1. La2O6SrZr (R3, #146): GGA-PBEsol elastic stiffness constant C33 117.3 GPa, elastic stiffness constant C44 45.50 GPa, Γ-point frequency of the computational cell's topmost phonon branch 613.0 cm^-1, Poisson's ratio (Voigt–Reuss–Hill average) 0.313, longitudinal sound speed in the polycrystalline material 5.453 km/s, aggregate shear-wave velocity VS 2.846 km/s